Compound  Space group  System  Theory  Surface energy γ [J/m^2]
Pd3Cu3Zn2Al4  P-3m1  (01-13) surface  DFT-r2SCAN  1.4
La₂BaO₄  Cmcm, orthorhombic  (131) face  DFT-r2SCAN  0.8